Computed values

- SrBiO3 (P21/c), +3% biaxial strain in the (001) plane: DFT (PBEsol) strain energy 18.52 meV atom⁻¹, average in-plane normal stress (+ tensile, − compressive) 6.448 GPa
- InAlO3 (R3m): SevenNet-l3i5+D3(BJ) (machine-learned potential) formation enthalpy -2.34 eV atom⁻¹
- monoclinic HfWZr2Si4 (Pm): SevenNet-0 (machine-learned potential) (remark: without LO-TO splitting) highest Γ-point phonon frequency 392 cm⁻¹
- monoclinic SnSi5Ge6 (Cm): PBE0@PBE calculated bandgap 1.44 eV